Within PBEsol ΔSCF on r2SCAN+rVV10 geometries, a surface Ni atom (bonded to 6 Si; 1.4 Å below the surface's top heavy atom; one of 4 alike) of pristine (010) facet of Pnma NiSi (smallest lattice constant b) (remark: its lab check passed, but had no case like this; the thin slab distorts; the surface is metastable, as it has a lower form; its calibration, in a metal, may not carry over) is found to have a Ni 2p3/2 binding energy (referenced to the Fermi level, calibrated to one measured line) of 853.43 eV.
A surface Rh atom (bonded to 9 Rh, and to C of the adsorbate; 0.1 Å above the adsorbate-free surface's top heavy atom; one of 2 alike) beside intact adsorbed benzotriazole on adsorbate-free Rh(111) (coverage 1.01 per nm²) was studied in r2SCAN on r2SCAN+rVV10 geometries, where its Q_Bader of Rh (ground state) equals 0.04 e and its Q_Bader of Rh (final state, incl. core-hole charge) equals -0.08 e.
Within r2SCAN+rVV10, a lone Ru adatom at a square-microfaceted A step on Pt(111) (remark: this method missed its lab check on metal adatoms; the adatom is metastable, as it's lower once it enters or rearranges the surface; the slab's magnetism may be an artefact) is found to have an adsorption energy at the base of the step, with respect to an isolated atom (negative means binding) of -5.826 eV.
The reaction Mo(CO)6 → Mo(CO)5* + CO on a-Si3N4 with 4.3 F/nm² and 4.3 NH/nm² (1.16 nm² cell, gas at 10 Pa) was studied in transition-state theory on rev-vdW-DF2//r2SCAN+rVV10 (remark: this method missed its lab check on sticking probabilities; its edge-sharing tetrahedra may be unusually reactive; one patch of a glass that a learned potential made; the slab has a lower form), where its Arrhenius activation energy referenced to the adsorbed state at 250 °C equals 1.37 eV, its log10(k/s⁻¹) from the adsorbed state at 250 °C equals -0.1, its log10 of the reverse rate constant in s⁻¹ at 250 °C equals 6.1 and its log10 of the reactive sticking coefficient at 250 °C equals -13.2.
Within LC-ωPBE-D3(BJ)/SMD//B3LYP-D4, Si–Si bond cleavage by aqueous OH⁻ at the (100)-like SiH(OH)-Si edge site of the H-terminated Si10 cage cluster (3 further explicit waters, etchant at 1 mol/L, an alternative to the lowest path found, direct path with no adduct) (remark: this method missed its lab check) is found to have a Gibbs free energy barrier at 25 °C (largest rise from the reactants or any preceding minimum) of 68.0 kJ mol⁻¹.
Within LAK on r2SCAN geometries, a Zn atom (bonded to 4 O at 1.85 to 2.10 Å) in low-density a-InGaZnO4 model with ρ = 5.24 g·cm⁻³ (defect-free, quenched sample 4) (remark: such values missed their lab check; a learned potential made the glass) is found to have a C_Q (e²qQ/h) of ⁶⁷Zn of 29.1 MHz.
Within transition-state theory on optB88-vdW//r2SCAN+rVV10, the reaction C4H7O* → C3H7* + CO* at a full inhibitor layer of butanal (bound by butanal → C4H7O* + H*; 3.8 per nm²) on bare C54-TiSi2(001) slab (1.57 nm² cell) (remark: r2SCAN+rVV10 missed its lab check on layers' densities and losses; the product can fall back, so it assumes a further step that takes 1 s; the products may lie far above their lowest places; the slab has a lower form) is found to have a log10 of the site-normalized net reaction rate in s⁻¹ at 150 °C, with competing channels neglected of -14.7, a log10 of the site-normalized net reaction rate in s⁻¹ at 250 °C, with competing channels neglected of -11.9, a log10 of the site-normalized net reaction rate in s⁻¹ at 350 °C, with competing channels neglected of -10.0 and a log10 of the site-normalized net reaction rate in s⁻¹ at 450 °C, with competing channels neglected of -8.6.
Within r2SCAN+rVV10, the reaction O-H* + Ru(PhEt)(Et-chd) → O-Ru(PhEt)(Et-chd·H)* (Ru(PhEt)(Et-chd) = (1-ethyl-1,4-cyclohexadiene)(ethylbenzene)ruthenium) on a-TiO2 with an OH site density of 4.1 sites/nm² (1.46 nm² cell) (remark: not checked against measurements; one patch of a glass that a learned potential made) is found to have a ΔE_rxn (separated reactants → adsorbed products, surface annealed) of -1.58 eV.